First-principles data

HfO2/SiO2 on Si(001), O atom (bonded to 2 Si at 1.62 Å with an angle of 147°; 3.3 Å from the defect's centre; 2.5 Å into the amorphous SiO2 from the Si/SiO2 interface at the channel's upper face) at a Si dangling bond (backed by two Si and one O) with added OH (charge 0; 0.2 Å into the amorphous SiO2 from the Si/SiO2 interface at the channel's upper face) in a stack by HSE (remark: one small model of the interface) => intrinsic-atomic-orbital (IAO) charge of O (ground state) -0.93 e
orthorhombic Hf0.5Zr0.5O2(100)/amorphous SiO2 stack, O atom (bonded to 2 Hf at 2.10 to 2.31 Å and 2 Zr at 2.13 to 2.25 Å; 2.8 Å into the orthorhombic Hf0.5Zr0.5O2 from the interface) in a stack by HSE (remark: one small model of the interface; the alloy is an ordered stand-in) => intrinsic-atomic-orbital (IAO) charge of O (ground state) -0.81 e
a-HfO2/a-In3GaZn2O8 stack, O atom (bonded to 1 Zn at 2.03 Å and 3 In at 2.06 to 2.25 Å; 4.9 Å into the amorphous In3GaZn2O8 from the interface) in a stack by HSE (remark: one small model of the interface) => intrinsic-atomic-orbital (IAO) charge of O (ground state) -0.95 e
amorphous ZrO2 on amorphous Al2O3, O atom (bonded to 2 Al at 1.75 to 1.81 Å and 1 Zr at 2.11 Å; 2.2 Å from the defect's centre; 1.2 Å into the amorphous Al2O3 from the interface) at interstitial H (charge -1; 0.1 Å into the amorphous Al2O3 from the interface) in a stack by HSE (remark: one small model of the interface) => intrinsic-atomic-orbital (IAO) charge of O (ground state) -0.87 e